Q: What does HSE06 hybrid DFT give for the point defect Ta_i in β-silicon nitride (charge +3, spin 1, about S6 symmetry, nucleus: Ta with 6 N at 2.34 Å, part of the defect and with the most spin) (remark: transition-metal guests' couplings missed their lab check; the orbital term is left out, and may be large; the isotropic part lacks core polarization; in a test radical the isotropic part was over 25% off the all-electron value)?
A: The ¹⁸¹Ta anisotropic hyperfine parameter b (A∥ = a + 2b) is -0.05 MHz.